DFT results

With r2SCAN, we obtain for Ta in solid solution in IrO<sub>2</sub> (P4<sub>2</sub>/mnm) (rich limits set by the pure elements or spontaneous vacancies, ignoring other compounds) (remark: this method missed its lab check; this route is in doubt) an equilibrium activation energy of diffusion by Ir vacancies, from its most stable site (Ir-rich) of 8.38 eV and an equilibrium activation energy of diffusion by Ir vacancies, from its most stable site (O-rich) of 5.52 eV.